Simulation summary

Calculations on TaW₂VP₄ (P6̄m2, no. 187) with r2SCAN meta-GGA (remark: doubtful) yield a resistivity from phonons at 300 K (along c) of 17.50 μΩ cm. With DFT (PBEsol), we obtain for Ru₃Rh₂Ag (P3m1, no. 156) (remark: doubtful) a resistivity from phonons at 300 K (along c) of 28.40 μΩ cm. Calculations on YScCTe (P-6m2) (on the lattice of YScCSe) with r2SCAN meta-GGA (remark: doubtful) yield a resistivity from phonons at 300 K (along c) of 117.5 μΩ cm. Calculations on PtIr₂ (P3̄m1, no. 164) with DFT (PBEsol) yield a resistivity from phonons at 300 K (along c) of 8.288 μΩ cm, an electron-phonon coupling constant λ of 0.434 and an electrons' mean free path at 300 K of 7.089 nm. With DFT (PBEsol), we obtain for YHfB₄ (P6/mmm, no. 191) (remark: doubtful: two programs disagree under PBEsol) a resistivity from phonons at 300 K (along c) of 9.910 μΩ cm. With r2SCAN meta-GGA, we obtain for Zr₄GaC₂S (P6̄m2, no. 187) a resistivity from phonons at 300 K (along c) of 53.09 μΩ cm, an electron-phonon coupling constant λ of 0.246 and an electrons' mean free path at 300 K of 10.80 nm. Calculations on HfTa2Zr3N6 (P-6m2) (on the lattice of HfTa2Nb3N6) with DFT (PBEsol) (remark: doubtful) yield a resistivity from phonons at 300 K (along c) of 16.74 μΩ cm. When HfB2 (P6/mmm) is measured, the resistivity is 10.6 μΩ cm (298 K). With DFT (PBEsol), we obtain for AlB2-type hafnium diboride (P6/mmm, no. 191) (remark: doubtful: two programs disagree under PBEsol) a resistivity from phonons at 300 K (along c) of 5.509 μΩ cm. Calculations on T′-La2CuO4 (I4/mmm) (-2% biaxial strain in the (001) plane) with DFT (PBEsol) (remark: doubtful) yield a resistivity from phonons at 300 K (along c) of 20710 μΩ cm. Calculations on YZrB₄ (P6/mmm, no. 191) (1/1 superlattice) with DFT (PBEsol) (remark: doubtful: two programs disagree under PBEsol) yield a resistivity from phonons at 300 K (along c) of 10.72 μΩ cm. With r2SCAN meta-GGA, we obtain for MgAlB₄ (P6/mmm, no. 191) (2/2 superlattice) (remark: doubtful) a resistivity from phonons at 300 K (along c) of 5.700 μΩ cm. Calculations on BaMgAu₂Ga₂ (P3̄m1, no. 164) with DFT (PBEsol) (remark: doubtful) yield a resistivity from phonons at 300 K (along c) of 455.3 μΩ cm. With DFT (PBEsol), we obtain for Cu₂Al₇ (P3̄1m, no. 162) (in the Ag₂Al₇ lattice) a resistivity from phonons at 300 K (along c) of 9.415 μΩ cm and an electrons' mean free path at 300 K of 9.117 nm. With r2SCAN meta-GGA, we obtain for Sr₂NiCuAs₂ (P6̄m2, no. 187) (remark: doubtful) a resistivity from phonons at 300 K (along c) of 1299 μΩ cm. Calculations on CaZnSi (P4/nmm) with DFT (PBEsol) (remark: doubtful) yield a resistivity from phonons at 300 K (along c) of 162.1 μΩ cm. With DFT (PBEsol), we obtain for Ta4VC2N3 (P3m1) (remark: doubtful) a resistivity from phonons at 300 K (along c) of 349.0 μΩ cm. With r2SCAN meta-GGA, we obtain for Ca₂PdAuP₂ (P6̄m2, no. 187) (remark: doubtful) a resistivity from phonons at 300 K (along c) of 5497 μΩ cm. Calculations on NbW₄MoC₆ (P6̄m2, no. 187) with r2SCAN meta-GGA (remark: doubtful) yield a resistivity from phonons at 300 K (along c) of 147.6 μΩ cm. Calculations on Ag₃CuAl₂ (P3m1, no. 156) with r2SCAN meta-GGA (remark: doubtful) yield a resistivity from phonons at 300 K (along c) of 10.00 μΩ cm. With r2SCAN meta-GGA, we obtain for YSc3C2Te2 (P3m1) (remark: doubtful) a resistivity from phonons at 300 K (along c) of 233.6 μΩ cm. With r2SCAN meta-GGA, we obtain for HfS (P63/mmc) a resistivity from phonons at 300 K (along c) of 29.56 μΩ cm and an electrons' mean free path at 300 K of 8.044 nm. Calculations on SrCa₂Zn (P4mm, no. 99) with r2SCAN meta-GGA yield a resistivity from phonons at 300 K (along c) of 19.52 μΩ cm and an electrons' mean free path at 300 K of 8.488 nm. With r2SCAN meta-GGA, we obtain for Sc₂RhZn (P4/mmm, no. 123) a resistivity from phonons at 300 K (along c) of 13.94 μΩ cm, an electron-phonon coupling constant λ of 0.303 and an electrons' mean free path at 300 K of 9.048 nm. With r2SCAN meta-GGA, we obtain for Mg₄IrRhGe₂ (P6̄m2, no. 187) (remark: doubtful) a resistivity from phonons at 300 K (along c) of 173.7 μΩ cm.